r2SCAN gives Ti2FePtSb2 (I-42d, tetragonal) a rms displacement along one axis at 298 K (Ti) of 0.069 Å, a rms displacement along one axis at 298 K (Fe) of 0.065 Å, a rms displacement along one axis at 298 K (Pt) of 0.063 Å and a rms displacement along one axis at 298 K (Sb) of 0.064 Å.
r²SCAN+U predicts that SrFe2O4 (P21/m, monoclinic) has a rms displacement along one axis at 298 K (Sr) of 0.076 Å, a rms displacement along one axis at 298 K (Fe) of 0.067 Å and a rms displacement along one axis at 298 K (O) of 0.075 Å.
r2SCAN gives chromium disilicide (Fddd, orthorhombic) a rms displacement along one axis at 298 K (Cr) of 0.049 Å and a rms displacement along one axis at 298 K (Si) of 0.060 Å.
r2SCAN gives zinc dinitrate (R-3, rhombohedral) a rms displacement along one axis at 298 K (Zn) of 0.111 Å, a rms displacement along one axis at 298 K (N) of 0.104 Å and a rms displacement along one axis at 298 K (O) of 0.127 Å.